DFT results

Calculations on YSc2N3 (I4/mmm) with DFT-r2SCAN (remark: without LO-TO splitting) yield a highest phonon wavenumber at q = 0 (without LO–TO splitting) of 604 cm^-1.

With DFT-PBE, we obtain for a neutral vacancy on the tin sublattice (V_Sn) in Pb2SnS3 (P-3m1) (24-atom cell, from the pure elements) (remark: doubtful: it includes the strain energy of another functional's geometry) a defect formation energy of 1.24 eV.